PBEsol run on fluorite-type cobalt disilicide (#225), ε_biax = +1% in the (001) plane, all other strains zero finished: D(E) averaged from about 0.2 eV below to about 0.2 eV above EF = 0.350 states/eV per atom, average electron speed at the Fermi level = 7.391 10⁵ m/s, energy relative to the unstrained structure = 3.105 meV/atom, direction-averaged in-plane stress σip (positive for tension) = 4.034 GPa
RPBE run on Re2CoSi (#216) finished: magnetic moment = 0.48 μ_B/atom
PBEsol run on MoFe2B4 (#71), -1.5% strain applied along the [010] axis finished: longest B bond length in the first coordination shell = 2.055 Å, mean transverse normal strain = 0.531 %
PET-OMAD-S (machine-learned potential) run on Zr2NbC3 (#71) finished: atomic volume = 12.1 Å3/atom
PBEsol run on ordered Sn0.2Ge0.8S (#8) finished: atomic volume = 20.3 Å3/atom
PBEsol run on ordered Cd0.5Mg0.5Te (#156), ε_biax = +1.6% in the (0001) plane, all other strains zero finished: electron effective mass m* = 0.10 mₑ
PBEsol run on Sr2FeTaO6 (P4/mmm), +4.5% shear strain between [100] and [001] finished: average nearest-neighbor distance = 2.086 Å, shortest center-to-vertex distance in the Ta coordination polyhedron = 1.959 Å, longest Ta bond length in the first coordination shell = 1.962 Å
LDA run on Sc5TiN6 (#164) finished: D(E) averaged from about 0.4 eV below to about 0.4 eV above EF = 0.143 states/eV per atom
rev-vdW-DF2 run on PdNb2Te6, freestanding sheet, both in-plane lattice constants changed by +1.5% finished: work function φ = 4.90 eV
PBE run on KHg4As3 (P4/mmm) finished: D(E) averaged from about 0.2 eV below to about 0.2 eV above EF = 0.359 states/eV per atom
MACE-MPA-0 (machine-learned potential) run on ErNi4Au (#216) finished: heat of formation = -0.40 eV per atom
PBEsol run on Li2MgTa2O7 (#139) finished: atomic volume = 11.5 Å3/atom
CHGNet 0.3.0 (machine-learned potential) run on La2RuAlO6 (#123) finished: atomic volume = 11.9 Å3/atom
MACE-MPA-0+D3(BJ) (machine-learned potential) run on ordered Ga0.625Al0.375Se (#156) finished: heat of formation = -0.64 eV per atom
PBEsol run on Sr2TiCoO6 (P4/mmm) finished: computed band gap Eg = 0.00 eV
r²SCAN run on ordered In0.75Sc0.25N (#7), in the unit cell of In3AlN4 finished: average nearest-neighbor distance = 2.077 Å, avg. NN distance at the Sc site (4 neighbors) = 2.054 Å